## Ni2Y2O7 (Fd-3m, cubic), element: Ni
PBEsol+U+V (U and V by linear response) results
Eg (PBEsol+U+V): 0.98 eV